DFT results

Task: estimate the PW91 result for β-brass (CuZn).
Answer: density of states within about 0.2 eV of the Fermi level 0.251 states/eV per atom and mean Fermi velocity 12.86 10⁵ m/s

Task: estimate the PBE result for Hf2TiCrN4 (P2/m) (-1.5% biaxial strain in the (100) plane).
Answer: density of states within about 0.2 eV of the Fermi level 0.415 states/eV per atom, spin polarisation near the Fermi level -14.37 %, largest spin moment on one atom 1.553 μB, energy relative to the unstrained cell 7.449 meV/atom and mean in-plane stress, positive in tension -7.466 GPa

Q: What does LDA give for SnSb (P6/mmm) (at 6 GPa)?
A: The density of states within about 0.2 eV of the Fermi level is 0.458 states/eV per atom and the mean Fermi velocity is 14.58 10⁵ m/s.

Q: What does LAK give for RuO2 (P42/mnm)?
A: The density of states within about 0.2 eV of the Fermi level is 0.444 states/eV per atom.

Task: estimate the PBE result for Sn3SSeTe (Cm) (on the lattice of Ge3SSeTe).
Answer: density of states within about 0.2 eV of the Fermi level 0.188 states/eV per atom

Task: estimate the PBE result for a 2D form of Ge.
Answer: density of states within about 0.2 eV of the Fermi level 0.144 states/eV per atom

Task: estimate the PBE result for Ba2HfTe4 (I4/mmm) (remark: doubtful).
Answer: density of states within about 0.2 eV of the Fermi level 0.084 states/eV per atom

Task: estimate the PBE result for HfSiCSn (P3m1).
Answer: density of states within about 0.2 eV of the Fermi level 0.557 states/eV per atom and mean Fermi velocity 2.874 10⁵ m/s

Task: estimate the PBEsol result for Fe3Co2Ni (Cmmm) (+1.5% uniaxial strain along [100]).
Answer: density of states within about 0.2 eV of the Fermi level 0.981 states/eV per atom, spin polarisation near the Fermi level -72.90 %, largest spin moment on one atom 2.669 μB, energy relative to the unstrained cell 1.020 meV/atom and uniaxial stress, positive in tension 1.505 GPa

Q: What does LDA give for ZrTiS2Se2 (Pm) (+1.2% biaxial strain in the (100) plane) (remark: doubtful)?
A: The density of states within about 0.2 eV of the Fermi level is 0.131 states/eV per atom.

Q: What does PBEsol give for CaMg5SnGeO2 (Amm2)?
A: The density of states within about 0.2 eV of the Fermi level is 0.121 states/eV per atom, the shear modulus (Hill average) is 47.94 GPa and the Young's modulus (Hill average) is 117.7 GPa.

Task: estimate the PBEsol result for PdNi3SiGe3 (Pm).
Answer: density of states within about 0.2 eV of the Fermi level 0.295 states/eV per atom

In experiments on MnHg (Pm-3m), the ordered moment is 3.7 μB (powder, for Mn, neutron diffraction).
Task: estimate the PBE result for CsCl-type MnHg (remark: not the ground state).
Answer: density of states within about 0.2 eV of the Fermi level 0.781 states/eV per atom, mean Fermi velocity 4.371 10⁵ m/s, spin polarisation near the Fermi level -58.42 % and largest spin moment on one atom 3.853 μB

Q: What does LDA give for ordered NbTe1.5Se0.5 (P3m1)?
A: The density of states within about 0.2 eV of the Fermi level is 0.858 states/eV per atom.

Q: What does WC+SOC give for PtSi (P4/nmm)?
A: The density of states within about 0.2 eV of the Fermi level is 0.135 states/eV per atom.

Task: estimate the r2SCAN+rVV10 result for Hf3S2Se2Te2 (C2/m) (remark: doubtful).
Answer: density of states within about 0.2 eV of the Fermi level 0.049 states/eV per atom

Task: estimate the PBE result for MoRu2Co (P-6m2).
Answer: density of states within about 0.2 eV of the Fermi level 1.084 states/eV per atom, spin polarisation near the Fermi level 0.36 % and largest spin moment on one atom 1.373 μB

Q: What does vdW-DF-cx give for ScBN2 (P-6m2)?
A: The density of states within about 0.2 eV of the Fermi level is 0.423 states/eV per atom.

Task: estimate the LAK result for NbZrCN (R3m) (at 2.5 GPa).
Answer: density of states within about 0.2 eV of the Fermi level 0.318 states/eV per atom and mean Fermi velocity 6.802 10⁵ m/s

Q: What does r2SCAN give for CoNiAu2Sn4 (P2/m) (+3% biaxial strain in the (100) plane, other dimensions held)?
A: The density of states within about 0.2 eV of the Fermi level is 0.497 states/eV per atom, the energy relative to the unstrained cell is 24.27 meV/atom and the mean in-plane stress, positive in tension is 6.278 GPa.

Task: estimate the PBEsol result for ordered PbSi0.5Ge1.5 (P3m1).
Answer: density of states within about 0.2 eV of the Fermi level 0.153 states/eV per atom

Q: What does PBEsol give for NaNbNCl (P-6m2) (remark: doubtful: the k-mesh, or the interpolation on it, may be too coarse)?
A: The density of states within about 0.2 eV of the Fermi level is 0.515 states/eV per atom.

Q: What does r2SCAN give for HfNb2TiC4 (C2/m) (-0.5% biaxial strain in the (100) plane)?
A: The density of states within about 0.2 eV of the Fermi level is 0.309 states/eV per atom, the energy relative to the unstrained cell is 1.091 meV/atom and the mean in-plane stress, positive in tension is -3.035 GPa.

Q: What does PBEsol give for Na3In (I4/mmm) (at 2 GPa)?
A: The density of states within about 0.2 eV of the Fermi level is 0.505 states/eV per atom and the mean Fermi velocity is 6.087 10⁵ m/s.